We ran r2SCAN+rVV10 on PbHg3Au8O16 (space group P-4) and found that its calculated density is 11.82 g/cc and its E<sub>coh</sub> per atom is 3.32 eV atom⁻¹. When AlTiTaO<sub>6</sub> (space group P4<sub>2</sub>nm) is calculated with r²SCAN, the calculated density is 6.30 g/cc, the decomposition energy (negative if stable) is 25 meV atom⁻¹ and the E<sub>coh</sub> per atom is 6.90 eV atom⁻¹. When CsAgSiTe<sub>3</sub> (space group P222<sub>1</sub>) is calculated with r2SCAN+rVV10, the calculated density is 4.87 g/cc, the decomposition energy (negative if stable) is 91 meV atom⁻¹ and the E<sub>coh</sub> per atom is 3.11 eV atom⁻¹. When BiVO<sub>4</sub> (bismuth vanadate) (space group P2<sub>1</sub>/c) is calculated with r²SCAN, the calculated density is 7.22 g/cc, the decomposition energy (negative if stable) is 76 meV atom⁻¹ and the E<sub>coh</sub> per atom is 5.09 eV atom⁻¹. Measurements on BiVO4 (pucherite, Pbcn) find a density of 6.63 g/cm³ (calculated from unit cell, X-ray). We ran r²SCAN on Al<sub>2</sub>AsS<sub>4</sub> (space group P4/nnc) and found that its calculated density is 2.72 g/cc, its decomposition energy (negative if stable) is 61 meV atom⁻¹ and its E<sub>coh</sub> per atom is 4.00 eV atom⁻¹. When Cu2PdO4 (space group I41/a) is calculated with r2SCAN+U, the calculated density is 5.36 g/cc, the decomposition energy (negative if stable) is 153 meV atom⁻¹ and the DOS at E<sub>F</sub> is 0.34 per eV per atom. When Ca6La6ScGa6Al6Hf6SbO48 (space group R-3) is calculated with r²SCAN, the calculated density is 5.87 g/cc, the decomposition energy (negative if stable) is 10 meV atom⁻¹ and the E<sub>coh</sub> per atom is 6.47 eV atom⁻¹. We ran r²SCAN on CoNi<sub>4</sub>Zn<sub>2</sub>Si<sub>8</sub> (space group R-3m) and found that its calculated density is 5.49 g/cc, its decomposition energy (negative if stable) is 37 meV atom⁻¹, its E<sub>coh</sub> per atom is 4.59 eV atom⁻¹ and its DOS at E<sub>F</sub> is 0.29 per eV per atom. We ran r²SCAN on NaAuO<sub>2</sub> (sodium aurate) (space group Cmcm) and found that its calculated density is 7.86 g/cc, its decomposition energy (negative if stable) is 11 meV atom⁻¹ and its E<sub>coh</sub> per atom is 3.42 eV atom⁻¹. When Cs<sub>2</sub>Si<sub>2</sub>Te<sub>2</sub>S<sub>3</sub> (space group P2<sub>1</sub>3) is calculated with r2SCAN+rVV10, the calculated density is 3.33 g/cc, the decomposition energy (negative if stable) is 41 meV atom⁻¹ and the E<sub>coh</sub> per atom is 3.76 eV atom⁻¹. We ran r²SCAN on Ni<sub>3</sub>Zn<sub>4</sub>Ge<sub>4</sub> (space group P-43m) and found that its calculated density is 7.22 g/cc, its E<sub>coh</sub> per atom is 3.31 eV atom⁻¹ and its DOS at E<sub>F</sub> is 0.412 per eV per atom. We ran r²SCAN on BaBi<sub>6</sub>O (space group R-3m) and found that its calculated density is 8.44 g/cc, its E<sub>coh</sub> per atom is 2.97 eV atom⁻¹ and its DOS at E<sub>F</sub> is 0.146 per eV per atom. When ScHfRuIr (space group F-43m) is calculated with r²SCAN, the calculated density is 12.82 g/cc, the decomposition energy (negative if stable) is -1 meV atom⁻¹, the E<sub>coh</sub> per atom is 6.95 eV atom⁻¹ and the DOS at E<sub>F</sub> is 0.20 per eV per atom. We ran r²SCAN on NaTmO<sub>2</sub> (space group R-3m) and found that its calculated density is 7.07 g/cc and its decomposition energy (negative if stable) is -132 meV atom⁻¹. When Na<sub>2</sub>Pt (space group Pn-3m) is calculated with r2SCAN+rVV10, the calculated density is 3.40 g/cc, the decomposition energy (negative if stable) is 721 meV atom⁻¹ and the E<sub>coh</sub> per atom is 2.26 eV atom⁻¹. When Gd<sub>6</sub>BeI<sub>12</sub> (space group R-3) is calculated with r²SCAN, the calculated density is 5.41 g/cc, the decomposition energy (negative if stable) is 80 meV atom⁻¹ and the E<sub>coh</sub> per atom is 3.63 eV atom⁻¹. We ran r²SCAN on TiMoSb<sub>3</sub> (space group P-4c2) and found that its calculated density is 8.02 g/cc, its decomposition energy (negative if stable) is 104 meV atom⁻¹, its E<sub>coh</sub> per atom is 3.74 eV atom⁻¹ and its DOS at E<sub>F</sub> is 0.60 per eV per atom. We ran r2SCAN+rVV10 on Zr<sub>3</sub>TiO<sub>8</sub> (space group P2<sub>1</sub>) and found that its calculated density is 5.53 g/cc. We ran r²SCAN on V<sub>3</sub>W (space group Fm-3m) and found that its calculated density is 9.98 g/cc, its decomposition energy (negative if stable) is 1 meV atom⁻¹, its E<sub>coh</sub> per atom is 5.54 eV atom⁻¹ and its DOS at E<sub>F</sub> is 1.20 per eV per atom. When Ba<sub>3</sub>SiO (space group I4/mcm) is calculated with r²SCAN, the calculated density is 4.91 g/cc, the decomposition energy (negative if stable) is 11 meV atom⁻¹ and the E<sub>coh</sub> per atom is 4.11 eV atom⁻¹. We ran r2SCAN+U on Ta5V7O24 (space group Pm) and found that its calculated density is 6.97 g/cc and its decomposition energy (negative if stable) is 15 meV atom⁻¹. We ran r2SCAN+rVV10 on LiIn4P3Te2 (space group I-4m2) and found that its calculated density is 4.83 g/cc, its decomposition energy (negative if stable) is 17 meV atom⁻¹ and its E<sub>coh</sub> per atom is 3.28 eV atom⁻¹. When tetragonal tin monophosphide is calculated with r²SCAN, the calculated density is 5.55 g/cc, the E<sub>coh</sub> per atom is 3.33 eV atom⁻¹ and the DOS at E<sub>F</sub> is 0.242 per eV per atom. In experiments on it, the density is 5.68 g/cm³ (GeP type, tetragonal, high-pressure phase quenched to ambient, powder X-ray diffraction). When ZrTi3N3 (space group Cm) is calculated with GGA-PBEsol, the calculated density is 5.78 g/cc, the decomposition energy (negative if stable) is 30 meV atom⁻¹ and the DOS at E<sub>F</sub> is 0.48 per eV per atom.